The reaction O-BEt2* + O3 → O-BEt(OOOEt)* (oxidant's insertion; following O-H* + BEt3 → O-BEt2* + C2H6; the grafted B is bonded to one O of the surface) on α-cristobalite SiO2(101) terminated by 4.9 non-geminal single silanol groups per nm² (1.63 nm² slab cell) was studied in HSE06-D3(BJ)//r²SCAN+rVV10 (remark: not checked against measurements), where its energy of reaction, from isolated reactants to product equals -3.60 eV.